Ge₂N₂O [Cmc2₁], Re_Ge center, 25% Re-doped by B3LYP -> computed maximum bandgap in the neighbourhood of the Fermi energy 1.812 eV, computed gap between the highest occupied and lowest unoccupied levels 1.812 eV, total spin magnetic moment of the cell 1 μ_B, largest local spin magnetic moment μ_spin 0.470 μ_B
Ta₄WC₂N₃ [P3m1], Cᵢ⁰ center, 40-atom supercell, referenced to the pure elements by r²SCAN+SOC (remark: doubtful: it includes the strain energy of another functional's geometry) -> formation energy 5.45 eV